Calculated properties

KBBr3 [P21/c] by r2SCAN+rVV10 -> mean Bader charge on potassium atoms 0.86 e, mean Bader charge on boron atoms 1.05 e, mean Bader charge on bromine atoms -0.63 e
SrPdCuSb2 [I-4m2] by r2SCAN -> hyperbolic spectral bandwidth Δ(ħω) 0.00 eV, absorptive part ε2 of the interband dielectric function averaged from 800 to 2500 nm 17
KCa(NH2)3 [P21/c] by r2SCAN -> mean Bader charge on potassium atoms 0.84 e, mean Bader charge on calcium atoms 1.57 e, mean Bader charge on nitrogen atoms -1.38 e, mean Bader charge on hydrogen atoms 0.29 e
C12H15NO5S [P21] by r2SCAN+rVV10 -> heat of formation -0.35 eV per atom